First-principles data

AgCs5Se3 (P-62m)
functional: PET-OMAD-S+D3(BJ) (machine-learned potential)
heat of formation: -0.89 eV atom⁻¹

NiCo5Fe6 (Cmmm)
functional: r2SCAN+rVV10
remark: doubtful: it includes the strain energy of another functional's geometry
heat of formation: -0.18 eV atom⁻¹

InSb3Se4S2, sheet
functional: SCAN
remark: doubtful: it includes the strain energy of another functional's geometry
heat of formation: -0.33 eV atom⁻¹

ordered InTe0.5S0.5, sheet
functional: GGA-PBEsol
heat of formation: -0.39 eV atom⁻¹

GaInSc2Mg2C4 (I-42m)
functional: GGA-PBEsol
heat of formation: 0.51 eV atom⁻¹

ordered W0.25Mo0.75S2 (Pm)
functional: GGA-PBE
remark: doubtful: it includes the strain energy of another functional's geometry
heat of formation: -0.92 eV atom⁻¹

ordered As2S1.5Se1.5 (Cm), sheet, layer number N = 1
functional: PET-OMat-S+D3(BJ) (machine-learned potential)
heat of formation: -0.06 eV atom⁻¹

Mo2WS3Se3 (Cm)
functional: r2SCAN+rVV10
remark: doubtful: it includes the strain energy of another functional's geometry
heat of formation: -0.85 eV atom⁻¹

Bi3Pb2Sr2Cl3 (Cm)
functional: PET-MAD-S 1.6 (machine-learned potential)
heat of formation: -1.23 eV atom⁻¹

C40 niobium disilicide (P6222)
functional: PET-OMAD-S (machine-learned potential)
heat of formation: -0.66 eV atom⁻¹
expt.: formation enthalpy = -138 kJ/mol (298 K)

BiSbSe3, sheet
functional: LDA
remark: doubtful: it includes the strain energy of another functional's geometry
heat of formation: -0.23 eV atom⁻¹

chalcopyrite LISe (I-42d)
functional: GGA-PBEsol
heat of formation: -0.84 eV atom⁻¹

Mg3F2Br4 (I4/mmm)
functional: GGA-PBEsol
heat of formation: -2.11 eV atom⁻¹

Sn4Se7S (P3m1)
functional: r2SCAN+D3(BJ)
heat of formation: -0.46 eV atom⁻¹

Co2MnMoP2 (Pmn21)
functional: r²SCAN
remark: doubtful: it includes the strain energy of another functional's geometry
heat of formation: -0.60 eV atom⁻¹

ordered Sc0.5In0.5N (R-3m)
functional: r²SCAN
remark: doubtful: it includes the strain energy of another functional's geometry
heat of formation: -1.05 eV atom⁻¹